DFT results

formula, case, functional, remark, "reaction energy per H of filling the vacancy from H2 gas (negative if favourable) (charge +2 when empty and 0 when filled, Fermi level at the conduction band minimum) [eV]"
"V_O filled by two H in amorphous In-Ga-Zn-O, In:Ga:Zn = 1:1:2", averaged over sites, HSE06 (relaxed in HSE06), a learned potential made the glass; not checked against measurements, -0.17